Computed values

amorphous In-Ga-Zn oxide (In:Ga:Zn = 2:3:1), O atom (of a hydroxyl; neighbours In at 2.22 Å (which has 6 O), In at 2.23 Å (6 O), In at 2.27 Å (6 O); H at 0.989 Å; 0.99 Å from the defect) at interstitial H (charge -1; as a hydroxyl; nearest metals In at 2.6 Å, In at 2.7 Å, In at 2.7 Å, In at 2.8 Å and In at 2.9 Å) by r2SCAN meta-GGA (remark: such values missed their lab check; a learned potential made the glass; it may ionize in a larger cell; metals trap two of the electrons, and in HSE06 such forms are almost never as stable as charge +1; includes a lasting rearrangement of the glass) -> ¹⁷O quadrupole coupling C_Q (eQV_zz/h) -5.05 MHz, electric field gradient asymmetry parameter 0.42
the reaction MoCp(CO)2(NO)* + O* → Mo(CO)2(NO)* + cyclo[CH(O)CHCHCHCH]* on Mo(111) by harmonic transition-state theory on RPBE//rev-vdW-DF2 (remark: the path's real top is probably higher; only an estimate, as no saddle converged) -> lg(k<sub>rev</sub>/s⁻¹) at 300 °C, site-normalised, unit coverages -0.3
MoP (P-6m2), Zn migration by the interstitial mechanism by PBEsol on r2SCAN geometries (remark: not checked against measurements) -> E<sub>m</sub> (3D) 1.54 eV, dissolution energy of Zn at the rate-limiting saddle point (reference: bulk zinc) 6.10 eV
AlN(10-10) whose top Al and N atoms carry one OH and one H respectively, etch step *NH + HF(g) → F (on 1 Al) + *NH-H (HF splitting its H-F bond), periodic surface cell, 0.93 nm² in area by transition-state theory on r2SCAN+rVV10 (remark: not checked against measurements; the surface is metastable, as it has a lower form) -> lg(r/s⁻¹) per free surface site at 250 °C, starting from the gas at a pressure of 1 Torr -7.6, lg(r/s⁻¹) per free surface site at 600 °C, starting from the gas at a pressure of 1 Torr -3.7, log10 of the first-order rate constant in s⁻¹ for reaction of the adsorbed reactant at 25 °C -17.2, log10 of the first-order rate constant in s⁻¹ for reaction of the adsorbed reactant at 250 °C -4.6, log10 of the first-order rate constant in s⁻¹ for reaction of the adsorbed reactant at 600 °C 2.1
aluminum at the coherent heterophase boundary joining the (111) plane of iridium to the (0001) plane of ruthenium, one solute per 0.77 nm² of interface, lattice-matched at 1:1 surface cells with a 0° twist, mismatch strain of 0.5% and 0.5% taken up by Ru by RPBE (remark: not checked against measurements; an idealized interface, with no sites tried inside the Ru) -> min E<sub>seg</sub> vs. substitutional solute in bulk Ir (E<sub>seg</sub> < 0: segregation favored) 0.04 eV
c-Si, thallium at a substitutional site (Tl<sub>Si</sub>), charge state -1 by r2SCAN + T-matrix (remark: not checked against measurements) -> ν<sub>res</sub>, lowest resonant scattering frequency of phonons, sharp or broad, from phase shifts 1.8 THz
layered hexagonal GaN alloyed with Mg and Si (16.7% and 16.7% of the cation sublattice, respectively), flat layers imposed, Ga<sub>32</sub>Mg<sub>8</sub>Si<sub>8</sub>N<sub>48</sub> SQS supercell, one configuration, coherent with wurtzite (0001) at 0% biaxial strain by DFT (PBEsol) (remark: not checked against measurements) -> energy referenced to the wurtzite film 498.3 meV per formula unit
monoclinic ZrO2 (P21/c), Si on Zr's site next to a vacancy of O, charge -1, spin 1/2, on the O site with 3 Zr at a mean 2.09 Å, about C1 symmetry, nucleus: Zr with 7 O at 2.04 to 2.29 Å, 3.41 Å from the atom with the most spin by HSE06 hybrid DFT (remark: the isotropic part is numerically unsure by about 3 MHz; the isotropic part lacks core polarization) -> ⁹¹Zr Fermi contact term A<sub>iso</sub> -9.80 MHz
InP (P6<sub>3</sub>mc), wurtzite-type, stretched along [2-1-10] with transverse and shear stresses relaxed to zero by r2SCAN meta-GGA -> ε<sub>trans</sub> along [0001] at ε<sub>axial</sub> = +1% -0.2 %, ε<sub>trans</sub> along [0001] at ε<sub>axial</sub> = +2.5% -0.4 %, ε<sub>trans</sub> along [0001] at ε<sub>axial</sub> = +5% -0.9 %, ε<sub>trans</sub> along [0001] at ε<sub>axial</sub> = +7.5% -1.3 %, ε<sub>trans</sub> along [0001] at ε<sub>axial</sub> = +10% -1.9 %, ε<sub>trans</sub> along [0001] at ε<sub>axial</sub> = +12.5% -2.4 %
α-quartz SiO<sub>2</sub>, substitutional hafnium impurity at the silicon site neighboring a substitutional sulfur impurity at the oxygen site (Hf<sub>Si</sub>–S<sub>O</sub>), charge +3, spin 1/2, about C1 symmetry, nucleus: Hf with 6 O at 1.89 to 2.56 Å, part of the defect, 3.84 Å from the atom with the most spin by HSE06 hybrid DFT (remark: the isotropic part lacks core polarization) -> ¹⁷⁷Hf Fermi contact hyperfine interaction -0.90 MHz, ¹⁷⁷Hf anisotropic hyperfine parameter b (A∥ = a + 2b) 0.19 MHz
wurtzite GaN, substitutional aluminum impurity at the gallium site neighboring a substitutional beryllium impurity at the gallium site (Al<sub>Ga</sub>–Be<sub>Ga</sub>), net spin moment: 1 μB for charge 0, 0 μB for charge -1 by HSE06 hybrid DFT (remark: such values missed their lab check) -> effective phonon frequency ħΩ for charge state 0 in the 0/-1 configuration coordinate diagram 36 meV, E(q = -1, R<sub>eq</sub> of q = 0) − E(q = -1, R<sub>eq</sub> of q = -1) 1.19 eV, S<sub>HR</sub> in charge state -1, from the geometry of charge state 0 22, effective phonon frequency ħΩ for charge state -1 in the 0/-1 configuration coordinate diagram 50 meV, spectral width of the emission at T = 0 K (e⁻ capture, initial q = 0) 0.45 eV
W<sub>2</sub>N (I4<sub>1</sub>/amd), diffusion of interstitial iron by r2SCAN meta-GGA (remark: not checked against measurements; the host's order may not be its lowest; the ideal crystal is unstable in this method; a lower, disordered structure isn't counted) -> E<sub>m</sub> (3D) 1.48 eV, dissolution energy of Fe at the rate-limiting saddle point (reference: bulk iron) 6.11 eV
amorphous InGaZnO4 with 6.9 OH per nm², band of the bend of OH bonded to Ga and In (the 2nd highest in wavenumber of 4 such; one mode per cell) at the reacting site before the step O-H* + O-AlCl2* → (O)2AlCl* + HCl (earlier: AlCl3 monomer binds at O-H and loses Cl as HCl), 1.2 nm² cell by DFT (PBEsol) (remark: not checked against measurements; one small patch, and a learned potential made the glass; other bonds also changed, which the equation doesn't show; rough, from few k-points) -> IR intensity per cell summed over both in-plane directions 170 km/mol
LiNbO3-type LiTaO<sub>3</sub>, silver interstitial (Ag<sub>i</sub>), using elemental reference phases for the atomic chemical potentials by HSE06 hybrid DFT (remark: a lower state may be missing; the guest may have taken a host atom's site; not checked against measurements) -> defect formation energy at mid-gap 2.10 eV, equilibrium charge state for a mid-gap Fermi level 1 e, formation energy in the +4 charge state with the Fermi level at the valence band maximum -4.48 eV, formation energy in the +3 charge state with the Fermi level at the valence band maximum -3.64 eV, formation energy in the +2 charge state with the Fermi level at the valence band maximum -2.21 eV, formation energy in the +1 charge state with the Fermi level at the valence band maximum -0.61 eV
a-SiOₓ (x = 1.75, Si<sub>40</sub>O<sub>70</sub> model), one NH3 molecule, most favorable site in one cell, center to nearest glass atom 2.69 Å before insertion, shortest contact after insertion 2.46 Å for N–Si, no thermal motion by r2SCAN+rVV10 (remark: the glass is a bond-switching model) -> harmonic wavenumber ν̃ of the highest-frequency guest mode in a rigid glass matrix 3550 1/cm, guest harm. vib. freq. (2nd highest, glass fixed) 3530 1/cm, harmonic vibrational frequency of the guest's 3rd highest mode with the glass atoms frozen 3410 1/cm, harmonic wavenumber ν̃ of the 4th highest guest mode in a rigid glass matrix 1640 1/cm, harmonic wavenumber ν̃ of the 5th highest guest mode in a rigid glass matrix 1630 1/cm, harmonic wavenumber ν̃ of the 6th highest guest mode in a rigid glass matrix 1160 1/cm
extra O atom at an interstitial site near the amorphous HfO<sub>2</sub>/amorphous In<sub>2</sub>O<sub>3</sub> interface, at a depth of 3.4 Å in amorphous HfO<sub>2</sub> from interface 2, bonded to 3 Hf + 1 O for q = 0 and to 3 Hf for q = -2 by r2SCAN meta-GGA (remark: one site in one model; one charge is only metastable; its depth differs with its charge; the same calculation in HSE06 missed its lab check) -> 0/-2 CTL referenced to the VBM of amorphous In<sub>2</sub>O<sub>3</sub> 1.51 eV, -1/-2 CTL referenced to the VBM of amorphous In<sub>2</sub>O<sub>3</sub> 1.30 eV